r2SCAN ΔSCF on r2SCAN+rVV10 geometries run on RuAl(110) (clean surface), C atom (bonded to 2 H, N and C; one of 2 alike) of intact adsorbed HNEt2, coverage 1.00 per nm² (remark: its lab check passed, but had no case like this; the hole is probably overscreened in this small cell) finished: carbon 1s electron binding energy below the Fermi level after calibration against a single experimental peak = 286.22 eV
r2SCAN ΔSCF run on amorphous In-Ga-O with In:Ga = 1:5, In atom (with a share of the trapped electrons; neighbours O at 2.15, 2.21, 2.21 and 2.56 Å; nearest metal Ga at 2.59 Å; 3.85 Å from the defect) at an O vacancy holding one H (charge -1; as H on metal; the missing O was bonded to 3 Ga; nearest metals Ga at 1.8 Å, Ga at 1.9 Å, Ga at 2.2 Å, Ga at 3.3 Å and Ga at 3.9 Å) (remark: not checked against measurements; a learned potential made the glass; metals trap two of the electrons, and in HSE06 such forms are almost never as stable as charge +1; without the cell's charged background, about 0.2 eV higher per unit of positive charge) finished: core-electron binding energy shift ΔCEBE of In 3d from the In mean in the defect-free film = -0.43 eV
HISS + transition-state theory with r2SCAN prefactors run on an O vacancy in amorphous In-Ga-Zn oxide (In:Ga:Zn = 2:3:1), mean over samples (remark: a learned potential made the glass; not checked against measurements) finished: Arrhenius Ea of defect diffusivity D, charge +2, 100–400 °C = 1.63 eV
r2SCAN+rVV10 run on Ni-doped tetragonal (P42/nmc) Hf0.5Zr0.5O2 with Ni on 9.38% of cation sites and compensating vacancies on 4.69% of O sites, stress-free, one quasi-random Zr15Hf14Ni3O61 cell (remark: the tetragonal cell is distorted, and is tetragonal only on average) finished: effective coordination number of nickel = 5.3, mean bond length around Ni = 2.073 Å, effective coordination number of hafnium = 6.7, mean bond length around Hf = 2.129 Å, effective coordination number of zirconium = 6.7, mean bond length around Zr = 2.152 Å